Calculated properties

ScInSi2O7 (space group Imma) by vdW-DF (remark: doubtful: it includes the strain energy of another functional's geometry) → In2Si2O7–Sc2Si2O7 mixing energy (Fd-3m endmembers as reference) 10.69 meV atom⁻¹
Cs2CaSe2 (space group C2/c), As-for-Se substitution (As(Se)), sublattice concentration 1/12 by DFT-HSE06 → lattice parameter a 10.94 angstrom, cell parameter along the b axis 14.38 angstrom, c 7.387 angstrom, ⟨d_NN⟩ (dopant site, 2-fold coordination) 2.963 angstrom, volumetric strain based on volume per atom 0.632 %